- bixbyite diindium trioxide, Sc dopant on an In site (Sc<sub>In</sub>), ground-state configuration in each charge state: HSE06 (remark: the supercell may bias an open shell's anisotropy; it may have changed its form; not checked against measurements) ε(+1/0) − E<sub>VBM</sub> at +2% (001) biaxial strain, lowest-energy orientation 0.249 eV